{"formula": "Zr-O bond breaking by H3PO4(aq) in ZrO2 modeled as a ZrF3-OZr(OH)3 cluster", "case": "3 additional explicit H₂O, etchant at 1 mol L⁻¹, path starting with binding of the new group at the metal center", "xc": "PBE0-D3(BJ)/SMD//B3LYP-D4", "remark": "this method missed its lab check; includes the metal's uptake of water; the metal may hold too few waters; forms with a further bridge, which can be much lower, were left out", "Gibbs energy of the reactant complex relative to the separated reactants (25 °C) [kJ/mol]": -78.4, "Gibbs energy of the first transition state relative to the separated reactants (Zr-O forms, 25 °C) [kJ/mol]": -57.5, "Gibbs energy of the first intermediate relative to the separated reactants (with the bond whole and a new group other than water on the metal, 25 °C) [kJ/mol]": -108.5, "Gibbs energy of the second transition state relative to the separated reactants (2 H transfers, 25 °C) [kJ/mol]": -79.3, "Gibbs energy of the second intermediate relative to the separated reactants (with the bond whole and a new group other than water on the metal, 25 °C) [kJ/mol]": -108.7, "Gibbs energy of the third transition state relative to the separated reactants (Zr-O forms, 25 °C) [kJ/mol]": -81.1}
{"formula": "amorphous In-Ga-Zn oxide (In:Ga:Zn = 2:3:1)", "case": "In atom (neighbours O at 2.05, 2.09, 2.13, 2.18 and 2.39 Å; nearest metal Ga at 3.14 Å; 2.39 Å from the defect) at an O vacancy (charge +1; the missing O was bonded to 2 In, 1 Ga and 1 Zn; nearest metals In at 1.9 Å, Zn at 2.2 Å, In at 2.4 Å, Ga at 2.6 Å and Ga at 3.7 Å)", "xc": "LAK on r2SCAN geometries", "remark": "a learned potential made the glass; it may ionize in a larger cell; this form is never the stable one in HSE06", "net s spin on the atom (in its PAW sphere) [electrons]": 0.002, "net p spin on the atom (in its PAW sphere) [electrons]": -0.001, "net d spin on the atom (in its PAW sphere) [electrons]": 0.000}
{"formula": "a free-standing (001) film of 4 cation layers cut from non-polar orthorhombic (Pbcn) Hf0.5Zr0.5O2", "case": "indexed on a 5.0 × 5.7 × 5.2 Å cell, Hf and Zr in alternate planes, bare", "xc": "HSE06 on r2SCAN+rVV10 geometries", "remark": "not checked against measurements", "surface energy (mean of both faces) [J/m²]": 1.57, "energy relative to the bulk monoclinic (P21/c) phase [meV per cation]": 774.4, "energy of the crystal that it was cut from relative to the bulk monoclinic (P21/c) phase [meV per cation]": 84.5, "magnitude of the difference between its faces' vacuum levels [eV]": 0.00}
{"formula": "nonpolar orthorhombic Pbcn HfO2 co-doped with 12.5% Sc on the cation sublattice and 6.25% F on the anion sublattice", "case": "zero pressure, one Hf28Sc4O60F4 SQS", "xc": "HSE06 on r2SCAN+rVV10 geometries", "remark": "not checked against measurements", "energy relative to the polar Pca21 phase [meV per formula unit]": 0.8}
{"formula": "the gas-phase dissociative electron attachment e⁻ + MoClBr → MoBr⁻ + Cl", "xc": "B2GP-PLYP-D3(BJ)//ωB97X-D3(BJ)", "remark": "not checked against measurements", "thermochemical threshold energy at 0 K [eV]": 2.72}
{"formula": "amorphous In-Ga-Zn-O (In:Ga:Zn = 1:2:1)", "case": "Ga atom (bonded to 4 O; 2.43 Å from the defect) at interstitial H (charge -1; as H on metal; nearest metals Ga at 1.6 Å, Ga at 2.4 Å, Ga at 2.7 Å, Ga at 2.8 Å and Zn at 3.4 Å)", "xc": "r2SCAN", "remark": "such values missed their lab check; a learned potential made the glass; usually not the lowest form at this charge", "quadrupole coupling C_Q of ⁷¹Ga [MHz]": 20.3, "field-gradient asymmetry η": 0.44}
{"formula": "cassiterite (tin dioxide)", "case": "Mn on the Sn site (Mn_Sn), charge-state-specific ground-state geometry", "xc": "r2SCAN", "remark": "the supercell may bias an open shell's anisotropy; not checked against measurements", "slope of the formation energy with tensile biaxial strain in the (001) plane (charge -1, Fermi level at the valence band top) [meV/%]": 6, "slope of the formation energy with tensile strain under uniaxial stress along [100] (charge -1, Fermi level at the valence band top) [meV/%]": 1}
{"formula": "the aqueous equilibrium [Ag(H2O)5]⁺ + NH3 ⇌ [Ag(NH3)(H2O)3]⁺ + 2 H2O", "xc": "PBE0-D3(BJ)/SMD//B3LYP-D4 with no outer waters", "remark": "the same calculation in ωB97M-V/SMD missed its lab check; the method's mean absolute error on like measurements is 8.8 log units; a structure keeps a stray imaginary mode", "log10 of the binding constant at 25 °C": 7.9}